Computed values

According to r2SCAN+rVV10, H<sub>2</sub>O<sub>2</sub> adsorbed on a bare GaN(10-10) slab (coverage 1.01 per nm², intact) (remark: not checked against measurements; at best metastable, as a reacted form is lower in r2SCAN+rVV10) has an adsorption energy (negative if bound) of -1.44 eV.

According to r2SCAN+rVV10, W(CO)<sub>6</sub> on amorphous HfO<sub>2</sub> (6.7 F per nm²) (coverage 0.84 per nm², intact) (remark: not checked against measurements; one small patch, and a learned potential made the glass; the surface is metastable, as it has a lower form) has an adsorption energy (negative if bound) of -1.00 eV.

According to r2SCAN+rVV10, acetylacetone (enol) adsorbed on GaAs(110), with one OH on each top Ga and one H on each top As (coverage 0.74 per nm², intact) (remark: not checked against measurements; the surface is metastable, as it has a lower form) has an adsorption energy (negative if bound) of -0.82 eV.

According to r2SCAN+rVV10//rev-vdW-DF2, HBr adsorbed on Al/Sc-terminated Al3Sc(111) precovered with 8.6 Br per nm² (1.16 nm² cell) (remark: the same calculation in rev-vdW-DF2 missed its lab check on clean surfaces) has an adsorption energy E<sub>ads</sub> (negative = bound) of -0.22 eV.